Simulation summary

Formula, Symmetry, Case, Method, Remark, Result
Sr6CaHf(BO3)6, R-3, Be atom occupying a B lattice site (Be_{B}), r2SCAN with HSE06 band edges, -, number of unpaired electrons in the +1 charge state 0.00; number of unpaired electrons in the 0 charge state 1; number of unpaired electrons in the -1 charge state 0.00
sanbornite (BaSi2O5), -, Ba-site vacancy (V_{Ba}), r2SCAN with HSE06 band edges, -, number of unpaired electrons in the -1 charge state 1; number of unpaired electrons in the -2 charge state 0.00
Rb2SrThS4, P2/m, "F atom occupying a S lattice site (F_{S}), site 2m at 0.26 0 0.7", r2SCAN+rVV10 with HSE06 band edges, further charges may be stable, number of unpaired electrons in the +1 charge state 0.00; number of unpaired electrons in the 0 charge state 1
Hf2ON2, P1, N self-interstitial (N_{i}), r2SCAN with HSE06 band edges, further charges may be stable, number of unpaired electrons in the +3 charge state 0.00; number of unpaired electrons in the +1 charge state 0.00; number of unpaired electrons in the 0 charge state 1; number of unpaired electrons in the -1 charge state 0.00; number of unpaired electrons in the -3 charge state 0.00